Calculated properties

[LDA] perovskite SrTiO3, (001) film at 0% biaxial strain, space group P1 (remark: not checked against measurements; its symmetry isn't settled): calculated VBM–CBM gap = 1.96 eV
[HSE06 on r2SCAN+rVV10 geometries] 180° wall with an (100) wall plane in the polar o-phase (Pca2_1) of ZrO2, with the tetragonal pattern kept and the polar layers in register, at -3% biaxial strain across the polar axis (remark: not checked against measurements): calculated VBM–CBM gap (of a single domain, on the supercell's k-mesh) = 5.43 eV, calculated VBM–CBM gap (with the walls, on the supercell's k-mesh) = 5.43 eV, valence band maximum referenced to the monodomain VBM = 0.04 eV, conduction band edge relative to a single domain's = 0.05 eV
[r2SCAN] Ti-doped tetragonal Hf0.5Zr0.5O2 (P42/nmc) with 6.25% of the cation sites substituted, clamped to the polar phase's (111) plane at +2% biaxial strain, in its own lowest orientation, one quasi-random Hf15Zr15Ti2O64 cell (remark: not checked against measurements; the tetragonal cell is distorted, and is tetragonal only on average): calculated VBM–CBM gap (counting any defect levels) = 3.80 eV
[r2SCAN] layered hexagonal (held flat) GaN with Zn on 16.7% of the cation sites and Hf on 16.7% of the cation sites, stress-free, one quasi-random Ga32Zn8Hf8N48 cell (remark: the same calculation in HSE06 missed its lab check): calculated VBM–CBM gap (counting any defect levels) = 1.41 eV